DFT results

crystal; symmetry; experiment; functional; result
SrMg(CO3)2; R-3c; -; r2SCAN; "density 3.36 g/cm³; energy above competing phases 11 meV/atom; cohesive energy 5.90 eV/atom"
TiW3; Immm; -; r2SCAN; "density 15.74 g/cm³; energy above competing phases 23 meV/atom; cohesive energy 7.21 eV/atom; states at Fermi level 0.74 per eV per atom"
B20 CoSi; P213; density 6.571 g/cm³ (FeSi type, X-ray); r2SCAN; "density 6.86 g/cm³; energy above competing phases -105 meV/atom; cohesive energy 5.18 eV/atom; states at Fermi level 0.14 per eV per atom"
Sc2CO; R-3m; -; PBEsol; "density 4.19 g/cm³; energy above competing phases 25 meV/atom; states at Fermi level 0.08 per eV per atom"
YRhSn2; Cmcm; -; r2SCAN; "density 8.19 g/cm³; energy above competing phases 5 meV/atom; cohesive energy 4.79 eV/atom; states at Fermi level 0.38 per eV per atom"
K3BiO4; P2/c; -; r2SCAN; "density 4.69 g/cm³; energy above competing phases -44 meV/atom; cohesive energy 3.46 eV/atom"
La2BiTe; I41/amd; -; PBEsol; "density 7.51 g/cm³; energy above competing phases -3 meV/atom; states at Fermi level 0.49 per eV per atom"
Ba4LaIn4Bi5; P4nc; -; r2SCAN+rVV10; "density 7.38 g/cm³; energy above competing phases -4 meV/atom; cohesive energy 3.48 eV/atom; states at Fermi level 0.06 per eV per atom"
Ti4N5; C2/m; -; r2SCAN; "density 4.67 g/cm³; energy above competing phases 28 meV/atom; cohesive energy 6.48 eV/atom; states at Fermi level 0.21 per eV per atom"
Ag3TaS4; P-43m; -; r2SCAN; "density 4.67 g/cm³; energy above competing phases -20 meV/atom; cohesive energy 4.12 eV/atom"
NaIr2O6; P-31m; -; r2SCAN; "density 7.16 g/cm³; energy above competing phases 30 meV/atom; cohesive energy 4.55 eV/atom; states at Fermi level 0.10 per eV per atom"
Sc3CuGa2; P-3m1; -; r2SCAN+rVV10; "density 5.21 g/cm³; energy above competing phases 30 meV/atom; cohesive energy 4.36 eV/atom; states at Fermi level 0.56 per eV per atom"
SrMgO2; P3121; -; r2SCAN; "density 3.91 g/cm³; energy above competing phases 127 meV/atom; cohesive energy 5.14 eV/atom"
Y3GaO6; R-3; -; r2SCAN+rVV10; "density 5.38 g/cm³; energy above competing phases 48 meV/atom; cohesive energy 6.78 eV/atom"
Ca2TcN3; C2/c; -; r2SCAN; "density 4.36 g/cm³; energy above competing phases -17 meV/atom; cohesive energy 5.02 eV/atom; states at Fermi level 0.12 per eV per atom"
Nb4Ru; C2/m; -; r2SCAN; "density 9.23 g/cm³; energy above competing phases 59 meV/atom; cohesive energy 6.55 eV/atom; states at Fermi level 0.71 per eV per atom"